Simulation summary

When the reaction Al(CH3)3(g) + H* → Al(CH3)2* + CH4(g) (exchange with a surface group; the two bonds swap partners) at a surface Si atom on H-covered 3C-SiC(001)-2×1 (1.52 nm² cell) is calculated with r2SCAN+rVV10, the d(Al–Si) at the TS (bond formed) is 2.68 Å, the d(C–H) at the TS (bond formed) is 1.54 Å, the R(Al-C) in the transition-state geometry, bond broken is 2.10 Å, the R(Si-H) in the transition-state geometry, bond broken is 2.00 Å and the lower bound on the magnitude of the imaginary frequency at the transition state is 1261 1/cm.